When the reaction C3H9OSi* + H2 → C3H10OSi + H* at a full inhibitor layer of (diethylamino)trimethylsilane (bound by SiMe3(NEt2) + H* → SiC3H9* + C4H11N; 2.7 per nm²) on a-Al₂O₃ with a surface OH coverage of 7.2 per nm² (surface cell area 1.11 nm²) is calculated with r2SCAN+rVV10 (remark: one patch of a glass that a learned potential made; the slab has a lower form), the q_Bader of the reacting Al atom at the transition state is 2.59 e and the q_Bader of the reacting O atom at the transition state is -1.54 e.